First-principles data

PET-MAD-S 1.6 (machine-learned potential) predicts that TlBi (space group #221) has a formation energy of 0.1 eV/atom. SevenNet-l3i5+D3(BJ) (machine-learned potential) predicts that Ca2PbSnF8 (space group P4mm) has a formation energy of -3.1 eV/atom.